Computed values

Y8ZrN6 (R-3), (2-1-19) surface by DFT (r2SCAN) -> work function 2.63 eV